DFT results

monoclinic W3Al8(100) [C2/m, #12], 8.9 Å film by PBEsol -> work function 4.22 eV
tetragonal RuRh2Pd(110) [P4/mmm, #123], 5.7 Å film by mTASK -> work function 4.29 eV
SrLa5Ag6, (010) film, about 8 Å thick ({110} on the underlying cubic axes) by MS-PBEl -> work function 2.75 eV
tetragonal BaZnBiSb(100) [I4/mmm, #139], 6.8 Å film by HISS -> work function 3.83 eV
cubic PdNiSb(110) [F-43m, #216], 6.2 Å film by PBEsol -> work function 4.78 eV
rhombohedral Y3N2(11-20) [R-3m, #166], 5.2 Å film by HSE06 -> work function 2.73 eV
ScPt2In, (110) film, about 9 Å thick, with Al for the outermost In by PBEsol -> work function 4.20 eV
tetragonal PtAl4Ge(101) [P4/mmm, #123], 6.9 Å film by LDA -> work function 4.08 eV
Mg3Sc4Hf [P4/mmm], (110) surface, 4.5 Å film by HSE06 -> work function 3.26 eV
tetragonal SrCaGe(100) [P4/nmm, #129], 7.3 Å film by PBEsol -> work function 2.93 eV
HfAuN, (010) film, about 10 Å thick (on the ordered crystal's own axes), with Hg for the outermost Au by HISS (remark: doubtful) -> work function 3.89 eV
cubic Cu3Ge(111) [Pm-3m, #221], 14.8 Å film by HISS -> work function 4.83 eV; vs experiment: Cu3Ge (Pmmn): work function 4.47 eV (epitaxial film on sapphire, average value, Kelvin probe force microscopy)
tetragonal BaCuSn(100) [P4/nmm, #129], 11.7 Å film by BEEF-vdW -> work function 3.13 eV
orthorhombic ordered Hf0.5Zr1.5N(010) [Amm2, #38], 3.8 Å film by r2SCAN -> work function 3.50 eV
Ti2PtCuAl2 [P-6m2], (11-20) surface, 8.7 Å film by HSE06 -> work function 4.74 eV
hexagonal Ni6In2SnSb(11-20) [P-6m2, #187], 4.1 Å film by HSE06 -> work function 4.42 eV